Computed values

- tetragonal ordered LiMg0.5Zn0.5Bi (#115): LC-ωPBE calculated smallest direct gap 4.302 eV
- rhombohedral ordered Cd0.75Zn0.25Se (#160), at 4 GPa: HSE06 calculated smallest direct gap 1.706 eV